r2SCAN predicts that hexagonal ScZn4Ga (#191) has a partial DOS of Sc 3d states at EF per eV and Sc atom of 0.81, a partial DOS of Zn 3d states at EF per eV and Zn atom of 0.010, a partial DOS of Ga 4s states at EF per eV and Ga atom of 0.061 and a partial DOS of Ga 4p states at EF per eV and Ga atom of 0.29.

r2SCAN gives tetragonal CaHfPt (#129) a partial DOS of Ca 3d states at EF per eV and Ca atom of 0.50, a partial DOS of Hf 5d states at EF per eV and Hf atom of 0.99 and a partial DOS of Pt 5d states at EF per eV and Pt atom of 0.13.